Ir(MeCp)(chd) adsorbed on Ir(211) precovered with 7.7 CO per nm², 1.82 nm² cell, chd: 1,3-cyclohexadiene
functional: rev-vdW-DF2
remark: an adsorbate's ring lies on the surface, and has nearly left its metal
shortest Ir(adsorbate)–Ir(surface) bond length: 2.59 Å
smallest bond length between C of the adsorbate and Ir of the surface: 2.12 Å
longest C–C bond in the adsorbed species: 1.54 Å
longest intra-adsorbate Ir-C bond length: 2.27 Å